[DFT (PBEsol)] trigonal ZnCdSeTe in P3m1, trigonal, +1.6% uniaxial strain along [11-20]: energy relative to the unstrained cell = 0.818 meV/atom, uniaxial stress, positive in tension = 0.671 GPa
[PET-OMAD-S (machine-learned potential)] Zr4O7Te in Pmm2, +2.4% uniaxial strain along [010], other dimensions held: energy relative to the unstrained cell = 5.340 meV/atom, uniaxial stress, positive in tension = 4.940 GPa